Calculated properties

* InGa2Al3As6 in P3m1, +1.5% biaxial strain in the (0001) plane: DD-r2SCANH theoretical bandgap 1.31 eV
* Ba₂Sc₂O₅ in #123: DD-PBE0 theoretical bandgap 3.62 eV